formula & space group & case & theory & remark & result \\
\hline
Ca3CuAg2 & Pnma & - & r²SCAN+rVV10 & - & average volume per atom 26 Å3/atom \\
TaMnLaSrO$_{6}$ & P2$_{1}$, no. 4 & - & r2SCAN meta-GGA & - & magnetization M 0.0 μB/atom \\
ScAgS$_{2}$ & R3m, no. 160 & - & HSE06+D3 & - & enthalpy of formation -1.4 eV per atom \\
V$_{3}$GaO$_{9}$ & C2/c, no. 15 & - & a search for surface states (r²SCAN) & a learned potential puts a cut that couldn't be used 0.09 J/m² lower & calculated extension of empty surface states into the gap from the conduction band edge 0.10 eV; calculated band gap narrowing due to occupied surface states 0.25 eV; calculated combined extension of occupied and unoccupied surface states into the gap 0.35 eV \\
ZrHf$_{3}$O$_{8}$ & P$\bar{4}$m2, no. 115 & - & r2SCAN meta-GGA & - & calculated E$_{gap}$ 4.7 eV \\
V$_{3}$KO$_{8}$ & P2$_{1}$/m, no. 11 & - & r²SCAN+rVV10 & - & enthalpy of formation -2.6 eV per atom \\
Er2FeGa8 & P4/mmm & (001) surface & RPBE & on the ErGa side of (001), next to Er and Ga & dissociative chemisorption energy of N$_{2}$ with fragments on neighbouring sites at the RPBE level -0.74 eV \\
Ti$_{2}$Si & I4/mcm, no. 140 & dilute-limit Mo incorporation & r2SCAN meta-GGA & - & molybdenum heat of solution 0.20 eV; molybdenum solution energy E$_{sol}$ at saturation 0.44 eV; V(cell with one Mo solute) − V(pristine cell) -2.6 Å³ \\
PdFeSb$_{6}$ & C2/m, no. 12 & - & r2SCAN meta-GGA & - & average volume per atom 25 Å3/atom \\
AgTe3 & Im-3m & - & r²SCAN+rVV10 & - & shear modulus 24 GPa; Young's modulus 62 GPa \\
Ag2TeS3 & Cc & (010) surface & r²SCAN+rVV10 & - & γ$_{surf}$ 0.5 J/m² \\
Pd$_{3}$CaSrBaO$_{6}$ & Fmmm, no. 69 & non-spin-polarized & r2SCAN meta-GGA & - & D$_{calc}$ 6.28 g/cm^3; E$_{coh}$ 4.81 eV per atom \\
AlSiCN & Pmn21 & (120) surface & r2SCAN meta-GGA & - & γ$_{surf}$ 2.6 J/m² \\
Pd$_{4}$Sr$_{3}$Sb$_{4}$ & Immm, no. 71 & (101) surface plane & r2SCAN meta-GGA & - & γ$_{surf}$ 0.8 J/m² \\
ScAgSe$_{2}$ & P$\bar{3}$m1, no. 164 & - & HSE06 hybrid DFT & - & valence band complexity factor N$_{v}$*K* from HSE06 1.0; m$_{h}$* in the lightest direction (HSE06) 0.26 m_0; largest principal hole effective mass (HSE06) 0.68 m_0; smallest HSE06-calculated vertical energy distance from the hole band to the next band near the VB edge 0.27 eV; assured hole complexity factor calculated with the HSE06 hybrid functional 1.0; assured hole density-of-states effective mass (HSE06) 0.33 m_0 \\
In$_{4}$CuCa & Cmcm, no. 63 & - & r2SCAN meta-GGA & - & compression modulus 55 GPa \\